First-principles data

When a two-dimensional structure of CdMoO6Te is calculated with DFT (PBE), the ionization potential (IP) is 7.77 eV.

When a sheet of W2SeTe3 (+0.75% uniaxial strain in its plane, at right angles to a shortest lattice vector) is calculated with HSE06@PBE (remark: doubtful), the ionization potential (IP) is 4.78 eV.

We ran PBEsol+D3(BJ) on a sheet of Sb2SSeI2 (-1.5% biaxial strain in its plane) and found that its ionization potential (IP) is 5.84 eV.

When a two-dimensional structure of gallium monotelluride (under an in-plane biaxial strain of +2%) is calculated with HSE06@PBE, the ionization potential (IP) is 5.59 eV.

When a two-dimensional structure of ordered In0.75Ga0.25Te is calculated with DFT-LDA, the ionization potential (IP) is 5.62 eV.

When a sheet of MoWS4 (+1.5% uniaxial strain in its plane, at right angles to a shortest lattice vector) is calculated with LAK, the ionization potential (IP) is 6.02 eV.

When a two-dimensional structure of I2Te2Y is calculated with DFT (r2SCAN), the ionization potential (IP) is 5.81 eV.

We ran DFT (PBEsol) on a sheet of Ga2SeS (remark: doubtful) and found that its ionization potential (IP) is 6.21 eV.

We ran DFT (PBE) on a two-dimensional structure of stannous sulfide (under an in-plane biaxial strain of +3%) and found that its ionization potential (IP) is 4.94 eV.

We ran SCAN on a two-dimensional structure of ordered W0.5Mo0.5Se2 (uniaxial strain εyy = +1.5%, y in-plane and ⊥ shortest lattice vector) and found that its ionization potential (IP) is 5.45 eV.

When a sheet of Ge2PBr (-1% biaxial strain in its plane) is calculated with DFT-LDA, the ionization potential (IP) is 5.62 eV.

We ran WC on a two-dimensional structure of PtS8Sn3 and found that its ionization potential (IP) is 6.50 eV.

We ran DFT (r2SCAN) on a two-dimensional structure of cadmium diiodide and found that its ionization potential (IP) is 6.69 eV.

We ran HSE06@PBE on a two-dimensional structure of tungsten(IV) telluride and found that its ionization potential (IP) is 4.83 eV.

When a sheet of CdCl2 is calculated with DFT (PBEsol), the ionization potential (IP) is 7.90 eV.

When a sheet of ZrTe2 (+6% biaxial strain in its plane) is calculated with DFT (r2SCAN), the ionization potential (IP) is 5.34 eV.

We ran DFT (PBE) on a two-dimensional structure of ordered Mg0.5Cd0.5Cl2 and found that its ionization potential (IP) is 7.97 eV.

We ran HSE03 on a two-dimensional structure of ClMnPZn (remark: not the ground state; doubtful) and found that its ionization potential (IP) is 4.88 eV.

We ran DFT (PBEsol) on a two-dimensional structure of germanium(II) selenide and found that its ionization potential (IP) is 4.31 eV.

We ran RPBE+D3 on a two-dimensional structure of GeSSe (remark: doubtful) and found that its ionization potential (IP) is 5.60 eV.

When a sheet of Ge4NF4Cl is calculated with DFT (PBE) (remark: doubtful), the ionization potential (IP) is 4.96 eV.

When a two-dimensional structure of Bi2GeSeTe3 is calculated with optB88-vdW (remark: doubtful), the ionization potential (IP) is 4.94 eV.

When a two-dimensional structure of HfS3SeSn (uniaxial strain εxx = +2%, x ∥ shortest lattice vector) is calculated with DFT (PBE), the ionization potential (IP) is 6.48 eV.

We ran DFT (PBE) on a two-dimensional structure of moly disulfide (uniaxial strain εyy = +0.5%, y in-plane and ⊥ shortest lattice vector) and found that its ionization potential (IP) is 5.91 eV.